Simulation summary

| formula | case | theory | remark | activation barrier from the adsorbed reactant [eV] |
|---|---|---|---|---|
| reaction Rh(EtCp)(cod)* → Rh(cod)* + (EtCp)* on Rh(211) precovered with 11.2 H per nm² | 1.78 nm² cell, cod: 1,5-cyclooctadiene | r²SCAN+rVV10//rev-vdW-DF2 | the same calculation in rev-vdW-DF2 missed its lab check on clean surfaces' barriers; an adsorbate's ring lies on the surface, and has nearly left its metal; the slab's lower magnetic state isn't used | 0.20 |